Calculated properties

crystal	space group	case	method	remark	maximum power factor divided by relaxation time at 300 K [×10¹⁰ W/(m K² s)]	maximum power factor divided by relaxation time at 600 K [×10¹⁰ W/(m K² s)]	maximum power factor divided by relaxation time at 900 K [×10¹⁰ W/(m K² s)]
BaSb₂	P2₁/m, monoclinic	electron carriers	r²SCAN + SOC	The undoped crystal's own electrons and holes change the coefficient by 10 μV/K or more up to 10²⁰ per cm³ at 300 K, up to 10²⁰ at 600 K and up to 10²¹ at 900 K, and the second set's often at heavier doping and lower temperature too. Those values hang on the overlap, and on giving electrons and holes the same relaxation time. r2SCAN can close a real gap. HSE06 gives these bands no gap	11	32	49
Ag₃Cu₃P₂S₈	P1, triclinic	electron carriers	HSE06 + SOC	-	5.6	15	22